Simulation summary

Within DFT (r2SCAN), B2 TiRu (space group Pm-3m) is found to have a magnetic moment per atom of 0.00 μB per atom.
Within DFT (r2SCAN), Ca8Nb7SbO32 (space group #1) is found to have a magnetic moment per atom of 0.00 μB per atom.
witherite (BaCO3) was studied in DFT (r2SCAN), where its magnetic moment per atom equals 0.00 μB per atom.
magnesium aluminum nitride (Mg3Al2N4) (space group #15) was studied in hybrid DFT (HSE06), where its magnetic moment per atom equals 0.00 μB per atom.
HfP2S6 (space group Fdd2) was studied in DFT (r2SCAN), where its magnetic moment per atom equals 0.00 μB per atom.
Within DFT (r2SCAN), La3Mg7In4 intermetallic (space group #71) is found to have a magnetic moment per atom of 0.00 μB per atom.
Within hybrid DFT (HSE06), lithium tantalum oxide (LiTaO3) (space group #62) is found to have a magnetic moment per atom of 0.00 μB per atom.
Within DFT (r2SCAN), Mg2TiO4 (space group I4/mmm) is found to have a magnetic moment per atom of 0.00 μB per atom.
Within DFT (r2SCAN), terbium thorium nitride (Tb3ThN4) (space group #65) (remark: 4f moments left out) is found to have a magnetic moment per atom of 0.00 μB per atom.
scandium niobium oxide (ScNb2O6) (space group #14) was studied in DFT (r2SCAN), where its magnetic moment per atom equals 0.00 μB per atom.
FeCo6Ga3 (space group P21/m) was studied in DFT (r2SCAN), where its magnetic moment per atom equals 1.12 μB per atom.
titanium tin oxide (Ti3Sn2O10) (space group #113) was studied in DFT (r2SCAN), where its magnetic moment per atom equals 0.00 μB per atom.
zirconium nickel nitride (Zr6Ni2N) (space group #12) was studied in DFT (PBEsol), where its magnetic moment per atom equals 0.00 μB per atom.
cobalt rhodium molybdenum sulfide (Co8Rh15MoS32) (space group #166) was studied in DFT (r2SCAN) (remark: the magnetic order is undecided), where its magnetic moment per atom equals 0.05 μB per atom.
Mg2Au3 intermetallic (space group #139) was studied in DFT (r2SCAN), where its magnetic moment per atom equals 0.00 μB per atom.
cesium copper gold bromide (Cs2CuAuBr6) (space group #139) was studied in r2SCAN+rVV10, where its magnetic moment per atom equals 0.00 μB per atom.
CaNi4Zn intermetallic (space group #187) was studied in DFT (r2SCAN), where its magnetic moment per atom equals 0.19 μB per atom.
Cu(NH3)2(C2N3)2 (space group #14) was studied in rev-vdW-DF2 (remark: the magnetic order is undecided), where its magnetic moment per atom equals 0.00 μB per atom.
zinc beryllium selenide (ZnBe2Se3) (space group #9) was studied in DFT (r2SCAN), where its magnetic moment per atom equals 0.00 μB per atom.
titanium vanadium oxide (TiVO3) (space group #148) was studied in r2SCAN+U, where its magnetic moment per atom equals 0.00 μB per atom.
Within HSEsol, Cd7BeIn16Br32 (space group C2/m) is found to have a magnetic moment per atom of 0.00 μB per atom.
protactinium vanadium oxide (PaVO5) (space group #15) was studied in DFT (r2SCAN), where its magnetic moment per atom equals 0.00 μB per atom.
Mg4NiRh3 intermetallic (space group #166) was studied in DFT (r2SCAN), where its magnetic moment per atom equals 0.00 μB per atom.
Within r2SCAN+rVV10, CePd2In6Sn intermetallic (space group #139) (remark: the magnetic order is undecided) is found to have a magnetic moment per atom of 0.00 μB per atom.
Ni4Cu3Al (space group I4/mmm) was studied in DFT (r2SCAN), where its magnetic moment per atom equals 0.00 μB per atom.
half-Heusler BiCuMg (space group #216) was studied in DFT (r2SCAN), where its magnetic moment per atom equals 0.00 μB per atom.
Within DFT (r2SCAN), copper indium oxide (CuInO3) (space group #160) is found to have a magnetic moment per atom of 0.00 μB per atom.
Within DFT (r2SCAN), Ru2YSiC (space group #63) is found to have a magnetic moment per atom of 0.00 μB per atom.
Within r2SCAN+rVV10, monoclinic ScOF (space group #14) is found to have a magnetic moment per atom of 0.00 μB per atom.
Within r2SCAN+rVV10, lanthanum aluminum chloride (La3AlCl3) (space group #221) is found to have a magnetic moment per atom of 0.00 μB per atom.
magnesium vanadium oxide (Mg2V4O9) (space group #15) was studied in r2SCAN+U, where its magnetic moment per atom equals 0.00 μB per atom.
Within r2SCAN+U, Ti2MnNiLi2O8 (space group #12) is found to have a magnetic moment per atom of 0.00 μB per atom.